crystal & space group & case & functional & remark & E$_{rel}$ (q = +2, from the q = +1 geometry) [eV] & S$_{HR}$ in charge state +2, from the geometry of charge state +1 & effective vibrational quantum ħΩ at charge +2 along the generalized coordinate Q between charge states +2 and +1 [meV] & E$_{rel}$ (q = +1, from the q = +2 geometry) [eV] & S$_{HR}$ in charge state +1, from the geometry of charge state +2 & effective vibrational quantum ħΩ at charge +1 along the generalized coordinate Q between charge states +2 and +1 [meV] \\
\hline
monoclinic hafnium dioxide & P2$_{1}$/c & Nb atom occupying a Hf lattice site next to an O vacancy ($\mathrm{Nb_{Hf}}$–$\mathrm{V_{O}}$), 3-coordinate O site, mean O–Hf bond length 2.08 Å, spin-only moments 1 μB (charge +2) and 0 μB (charge +1) & HISS & a lower electronic state was found; such values missed their lab check & 1.16 & 45 & 21 & 1.25 & 45 & 23 \\